Calculated properties

Mg2HfRh4In intermetallic (P4/mmm) was studied in PET-OMat-S (machine-learned potential) (remark: without LO-TO splitting), where its highest-frequency Γ mode without LO–TO splitting equals 298 cm-1.

Within hybrid DFT (HSE06), Ag2SbOF5 (Imm2) is found to have a mean atomic volume of 19.8 Å³ per atom.

Zr2PdBi3 intermetallic (P-4m2) (on the lattice of Zr2PdSb3) was studied in DFT-PBEsol (remark: without LO-TO splitting), where its highest-frequency Γ mode without LO–TO splitting equals 198 cm-1.

Within DFT (LDA), zirconium tungsten nitride (Zr2WN3) (P-3m1) is found to have a density of states N(E) averaged over approximately E_F ± 0.2 eV of 0.432 states/eV per atom.

Within PET-OMat-S (machine-learned potential), In5As3SO2 (Pmm2) (+1.6% uniaxial strain along [100], other dimensions held) (remark: without LO-TO splitting) is found to have a highest-frequency Γ mode without LO–TO splitting of 466 cm-1.

Within hybrid DFT (HSE06), wurtzite MgTe (+0.75% biaxial strain in the (0001) plane) is found to have a softest optical mode frequency at q = 0 (negative if unstable) of 41.98 cm-1.

Within DFT (r2SCAN), CaMg3Au4 intermetallic (P4/mmm) is found to have an enthalpy of formation of -0.63 eV atom⁻¹.

Within DFT (r2SCAN), hafnium vanadium nitride (HfV3N2) (Amm2) (on the lattice of HfZr3N2) (remark: doubtful) is found to have a magnetization M of 0.17 μB per atom.